DFT results

Formula; Symmetry; System; expt.; Theory; Remark; Result
Cu2BaGeS4; P3121; -; -; Boltzmann equation in r2SCAN; -; "fraction of the phonon thermal conductivity carried by interband tunneling at room temperature (r2SCAN BTE) 10.71 %; anisotropy factor κ_lat(max)/κ_lat(min) at room temperature from the BTE with the r2SCAN meta-GGA 1.08; minimum over directions of the lattice thermal conductivity κl at room temperature from r2SCAN Boltzmann transport 1.71 W/(m·K); ⟨Γ/ω⟩ (phonon BTE, r2SCAN, 300 K) 4.61 %; avg. lattice thermal conductivity (LTC) at room temperature with the r2SCAN meta-GGA 1.8 W/(m·K)"
antifluorite dilithium telluride; -; (111) slab; -; r2SCAN+rVV10; -; surface formation energy 0.34 J/m²
Ga9Ru3Zr2; Cmcm; -; -; Meep, on r2SCAN; -; "WGP ER (λ = 365 nm) 36.1 dB; WGP transmittance at 365 nm 64 %"
BeHg3Te4; P-43m; -; -; r2SCAN+rVV10; -; "calculated density 7.46 g cm⁻³; E_compound − E_competing phases 28 meV per atom; crystal binding energy relative to isolated atoms 2.22 eV per atom"
tribarium silicate; I4/mcm; -; -; DFT-r2SCAN; -; theoretical Kane parameter Ep for the transition across the lowest direct bandgap 0.00 eV
MoPd2; Immm; -; -; r2SCAN+rVV10; -; formation energy from the elements -0.09 eV per atom
Sc5Si2Sb2; Cmce; -; -; r2SCAN+rVV10; -; "shear modulus μ 48 GPa; modulus of elasticity 121 GPa"
InNaSe2; R-3m; temperature: 300, carriers: electrons, doping: 19; -; DFT-r2SCAN; -; "thermoelectric power factor (PF) anisotropy ratio, best/worst axis, with electron doping optimised for the best axis (AMSET, T = 300 K) 1.6; peak n-type ZT at room temperature with an assumed lattice thermal conductivity 0.42; electron deformation potential 1.4 eV; clamped-ion permittivity ε∞ used for AMSET transport calculations 6.5"
Fe5B2; C2/c; (311) slab; -; r2SCAN+rVV10; -; vacuum work function 4.57 eV
NdSBr; P21/c; -; -; DFT-HSE06; 4f levels left out; "theoretical minimum direct energy gap 3.56 eV; theoretical E_gap with SO coupling 3.49 eV"
BGGSe; P1; -; -; DFT-r2SCAN; -; total magnetic moment per atom 0.00 μB per atom
Cd5Li2O5; C2/m; (102) slab; -; DFT-r2SCAN; -; vacuum work function 3.54 eV
CaGeN; P4/nmm; -; -; Boltzmann equation in r2SCAN; -; "fraction of the phonon thermal conductivity carried by interband tunneling at room temperature (r2SCAN BTE) 2.55 %; ⟨Γ/ω⟩ (phonon BTE, r2SCAN, 300 K) 1.72 %"
Zn2GeSiAs4; I-4; -; -; DFT-HSE06; -; "theoretical minimum direct energy gap 1.47 eV; theoretical E_gap with SO coupling 1.34 eV; calculated density 4.97 g cm⁻³; E_compound − E_competing phases 0 meV per atom"
InCoHf2; P4/mmm; -; -; DFT-PBEsol; -; bulk modulus B0 125 GPa
RuBiTe; P21/c; temperature: 600, bands: hse06, carriers: electrons, doping: 19; -; AMSET without the carriers' screening of phonons (r2SCAN's bands fitted to HSE06's, without spin-orbit coupling); -; "S (AMSET, ne = 10¹⁹ cm⁻³, T = 600 K) -453 μV/K; AMSET-calculated power factor (PF) at 600 K, maximised over electron concentration 64.0 μW/(cm K²); maximum n-type power factor along the best axis at 600 K (AMSET) 80.4 μW/(cm K²); thermoelectric power factor (PF) anisotropy ratio, best/worst axis, with electron doping optimised for the best axis (AMSET, T = 600 K) 1.3; peak n-type ZT at 600 K with an assumed lattice thermal conductivity 1.65"
omega-hafnium metal; -; (10-11) slab; Hf (hcp, P63/mmc): work function 3.9 eV (photoemission); DFT-r2SCAN; -; vacuum work function 3.95 eV
SrCaZn3; Cmcm; spin-orbit: if heavy; -; r2SCAN with the coupling to phonons; -; Sommerfeld constant from r2SCAN with any spin-orbit coupling correction included 13.79 mJ/(mol K²)
Al4CdAs4S; Cm; (010) slab; -; DFT-r2SCAN; -; surface formation energy 0.76 J/m²
Sc3AsTe3; P21/m; temperature: 300, grain: 20; -; Boltzmann equation in PET-MAD, on a structure that the potential relaxed and DFT didn't; without scattering by electrons; "average κL at room temperature (MLIP, BTE) 3.71 W/(m·K); BTE-calculated κ_latt in the direction of easiest heat flow at room temperature (ML interatomic potential) 5.17 W/(m·K); phonon thermal conductivity κph in the direction where it is lowest, from the Boltzmann equation with an ML potential at room temperature 2.59 W/(m·K); κL,max/κL,min at room temperature (MLIP, BTE) 2.00; mean lattice contribution to the thermal conductivity at room temperature with all elements monoisotopic (Boltzmann equation, machine-learnt potential) 3.78 W/(m·K); a-axis lattice thermal conductivity at room temperature (BTE, machine-learned potential) 2.67 W/(m·K)"
Y4SbSe3; R-3m; spin-orbit: if heavy; -; the Boltzmann equation for a metal (on r2SCAN's electron-phonon coupling, with PBEsol's spin-orbit correction); -; "ρph(300 K) from r2SCAN with any SOC correction 48.40 micro-ohm cm; ρel-ph (T = 300 K, lowest-resistivity direction) 45.95 micro-ohm cm; ratio of the largest to the smallest principal resistivity 1.18; conduction-electron mean free path at room temperature calculated with r2SCAN plus any correction for spin-orbit interaction 4.0 nm; electron transport relaxation time τtr at room temperature (Drude model, r2SCAN, incl. any SOC correction) 5.0 fs; 300 K resistivity of 8-nm-wide square nanowires from r2SCAN, corrected for spin-orbit interaction where applicable 65.2 micro-ohm cm"
Li2SiS3; Cmc21; -; -; phonons at Γ and the response to a field (r2SCAN); -; "zero-frequency dielectric constant ε(0) given to AMSET 6.7; effective POP energy 58 meV"
Sn4Zr5; P63/mcm; -; -; r2SCAN+rVV10; -; "shear modulus μ 71 GPa; modulus of elasticity 177 GPa"
chromium antimonate; Cmmm; temperature: 300; -; Boltzmann equation in the hybrid HSE06; -; "mode-averaged relative phonon linewidth ⟨Γ/ω⟩ (HSE06 + BTE, 300 K) 0.58 %; fractional contribution of the wave-like channel to κph at room temperature (BTE, HSE06 force constants) 0.29 %"